[HSE06 ΔSCF on r2SCAN+rVV10 geometries] Si(100)-(2×1), with one H on each dimer atom, O atom (in C13H17HfO; bonded to C and Hf) of the adsorbed product of the step Si-H* + Hf(MeCp)2Me(OMe) → Si-Hf(MeCp)2(OMe)* + CH4, coverage 0.85 per nm² (remark: not checked against measurements; the product may have lower forms): core-level O 1s binding-energy shift (relative to O bonded to C and Hf in gaseous Hf(MeCp)2Me(OMe)) = -0.24 eV
[r2SCAN-D4//ωB97X-D3(BJ)] gas-phase dissociation SiHEt3 → SiHEt2 + C2H5 (remark: not checked against measurements): BDE at 0 K = 3.35 eV
[CCSD(T)//ωB97X-D3(BJ)] gas-phase dissociative ionization e⁻ + MoCpCl → MoCl + Cp⁺ + 2 e⁻ (remark: not checked against measurements; a large triples correction): thermochemical threshold Eth(0 K) = 12.43 eV
[r2SCAN+rVV10] pseudomorphic Mo on Ta(110): lattice mismatch strain with respect to the film's own bcc (110) (positive for a film in tension) = 4.8 %
[scalar-relativistic PBE0] isolated system of one neutral silicon atom and one neutral chlorine atom, lowest state found, referenced to the free atoms (remark: not checked against measurements): E_int at R = 0.4 Å = 1149.2 eV, E_int at R = 0.45 Å = 834.7 eV, E_int at R = 0.5 Å = 616.6 eV, E_int at R = 0.6 Å = 358.1 eV, E_int at R = 0.7 Å = 224.3 eV, E_int at R = 0.8 Å = 148.8 eV
[r²SCAN] amorphous indium gallium zinc oxide with an atomic ratio of In:Ga:Zn = 3:1:1, O atom (bonded to 1 In, 1 Ga and 1 Zn; 3.25 Å from the defect) at interstitial H (charge +1; as a hydroxyl; nearest metals Zn at 2.4 Å, Zn at 2.4 Å, In at 2.6 Å, Zn at 2.8 Å and Zn at 2.9 Å) (remark: not checked against measurements; a learned potential made the glass; without the cell's charged background, about 0.2 eV higher per unit of positive charge; with the core hole its sign may differ): initial-state O 1s binding energy relative to the average for oxygen in the defect-free film = 0.29 eV, initial-state oxygen 1s core-electron binding energy minus that of the same atom without the defect = 0.06 eV
[r2SCAN with half a core hole] a-InGaZnO4 (low density, 5.53 g/cc), O atom (neighbours Zn at 1.91 Å (which has 4 O), Zn at 2.04 Å (4 O), In at 2.18 Å (6 O), In at 2.25 Å (5 O)), defect-free, melt-quenched sample 1, broadened by 1 eV, energy scale aligned to the experimental peak of ZnO (remark: not checked against measurements; a learned potential made the glass): cross section at the 1st of 4 maxima in the O K-edge NEXAFS spectrum = 0.77 Mb, σ_abs at O K-edge peak 2 of 4 = 1.02 Mb, O K-edge XAS peak height (absolute cross section, 3rd of 4 peaks) = 0.86 Mb, σ_peak (O K-edge, peak 4 of 4) = 0.42 Mb
[transition-state theory on r2SCAN+rVV10] Ru(0001) with a terrace Cl density of 1.0 per nm², etch step *RuCl + *Cl → RuCl2(g) (the Ru is an adatom, and takes Cl from the terrace), 1.01 nm² slab cell (remark: not checked against measurements; a higher saddle may lie on the way; the products lie above the transition state): decimal logarithm of the rate constant for surmounting the barrier (s⁻¹) at T = 25 °C = 3.2, decimal logarithm of the rate constant for surmounting the barrier (s⁻¹) at T = 250 °C = 7.2, decimal logarithm of the rate constant for surmounting the barrier (s⁻¹) at T = 600 °C = 9.4
[r2SCAN + T-matrix and Boltzmann transport] BN in F-43m, #216, Cu_i defect, defect charge -1, carrier-phonon scattering not included (remark: this method missed its lab check on dopants that give free carriers; the defect's scattering is probably a little low): defect concentration at which κ_latt(300 K) is 10% below its defect-free value = 1.9e+18 per cm³, defect concentration at which κ_latt(300 K) is 50% below its defect-free value = 3.2e+19 per cm³
[optB88-vdW//r2SCAN+rVV10] bare W(110), reaction Ru(tmm)(CO)3 → Ru(tmm)(CO)2* + CO* (Ru(tmm)(CO)3 = tricarbonyl(trimethylenemethane)ruthenium) at a full inhibitor layer of trimethoxy(propyl)silane (bound by Si(nPr)(OMe)3 → SiC5H13O2* + CH2O* + ½ H2; 2.0 per nm²), 1.48 nm² cell (remark: not checked against measurements; other bonds change too; the inhibitors move aside, over an unknown barrier; the top may be a constrained point on the way into the layer): transition-state energy referenced to the reactants at infinite separation = 1.59 eV, ΔETS, inhibited minus uninhibited surface, each at its best site = 6.14 eV
[r2SCAN+rVV10//rev-vdW-DF2] HCl* → Cl* + H* on Si-terminated tetragonal MoSi2(112) with 9.7 preadsorbed F atoms per nm², slab cell with a surface area of 1.24 nm² (remark: the same calculation in rev-vdW-DF2 missed its lab check on clean surfaces' barriers; the surface itself rearranges; may include a further rebuilding of the surface): transition-state energy relative to the adsorbed reactant = 0.60 eV, transition-state energy relative to that on the clean surface, both referenced to the gas phase = 0.31 eV
[scalar-relativistic Hartree-Fock] isolated system of one neutral copper atom and one neutral technetium atom, lowest state found, impact parameter b = 0, vs. Ecm (remark: not checked against measurements): apsis of the collision at 1000 eV = 0.606 Å, apsis of the collision at 3000 eV = 0.4311 Å